r2SCAN with HSE06 band edges gives Si(100) contacted by Ir2Si, with P segregation (remark: this method failed its lab check) a ΦBn of 0.62 eV and a ΦBp of 0.50 eV.
r2SCAN gives an a-Mg0.7La0.3O1.15 gate dielectric on GaN (remark: a learned potential made the glass) a mass density of the insulator of 4.277 g cm⁻³ and an ε_inf (insulator) of 3.380.
r2SCAN with hybrid band edges gives an a-Zr0.7Si0.3O2 gate dielectric on GaN (remark: a learned potential made the glass) a hole barrier from the semiconductor into the insulator of 1.107 eV.
r2SCAN+rVV10 gives CuPd(110) on La2O3(0001) (A-type sesquioxide structure) an interfacial distance of 1.96 Å.
r2SCAN with HSE06 band edges gives largely disordered AlMg on amorphous HfO2 with 2 O/nm² between them (remark: a learned potential made the glass; doubtful) a ΦBp of 4.545 eV.
r2SCAN+rVV10 with dielectric-dependent hybrid r2SCAN band edges gives the AlSb(100)/CuAlTe2(001) heterojunction, coincidence cell 4 (remark: not checked against measurements) a hole barrier from the film into the substrate of -0.11 eV and an electron barrier from the substrate into the film of -0.67 eV.
r2SCAN+rVV10 predicts that the Rh(111)/TiB2(0001) interface has a work of interfacial separation of 6.27 J/m2, a smallest cross-interface atomic separation of 2.36 Å and a contact potential difference Φ(film) − Φ(substrate) of 0.40 eV.
r2SCAN+rVV10 gives P63/mmc Sm(0001) on P-31m CdAs2O6(10-11) a smallest cross-interface atomic separation of 2.15 Å and a dipole-induced potential shift at the interface of -1.59 eV.